DFT results

A phosphorus atom occupying a sulfur lattice site in trigonal Ga4 S1 Se2 Te1 (P3m1) (1 of 4 replaced) was studied in PBE+D3(BJ) (remark: doubtful), where its net magnetic moment of the simulation cell (spin only) equals 0.166 Bohr magnetons and its maximum local spin moment equals 0.017 Bohr magnetons.
Within DFT (PBEsol), a sulfur atom occupying a nitrogen lattice site (site 1 of 2) in beta-Si<sub>3</sub>N<sub>4</sub> (1 of 16 replaced) (remark: doubtful) is found to have a net magnetic moment of the simulation cell (spin only) of 0.156 Bohr magnetons and a maximum local spin moment of 0.010 Bohr magnetons.